First-principles data

* m-zirconium(IV) oxide, interstitial fluorine atom adjacent to nitrogen at the oxygen position (F_{i}–N_{O}), charge -1, spin 1/2, on the O site with 3 Zr at a mean 2.09 Å, about C1 symmetry, nucleus: Zr with 6 O at 2.05 to 2.32 Å and 1 N at 2.18 Å, 2.18 Å from the atom with the most spin: PBEsol on HSE06 geometries (remark: this charge is never the stable one; the isotropic part is numerically unsure by about 3 MHz; the isotropic part lacks core polarization) isotropic ⁹¹Zr HFCC 7.32 MHz